First-principles data

[r2SCAN+rVV10] Ag2MnP2S6 (C2/c, no. 15): hole effective mass at 2° from the c* axis = 2.8 m_e, hole effective mass at 2° from the a axis = 6.6 m_e, effective mass of holes in the b direction = 14 m_e